Computed values

DD-RSH-CAM gives Ta_Mg in ordered Mg0.5Zn0.5O (space group Pmc21) (alloy with an ordered atomic arrangement) (remark: this charge state isn't settled) a distance from the Ta atom to its nearest neighbour, O (charge +3) of 1.85 Å, a displacement of the Ta atom from the lattice site (charge +3) of 0.06 Å, a distance from the Ta atom to its nearest neighbour, O (charge +2) of 1.92 Å and a displacement of the Ta atom from the lattice site (charge +2) of 0.14 Å.
DD-RSH-CAM gives Ta_i in monoclinic ZrO2 a distance from the Ta atom to its nearest neighbour, O (charge 0) of 2.06 Å and a distance from the Ta atom to its nearest neighbour, O (charge -1) of 2.07 Å.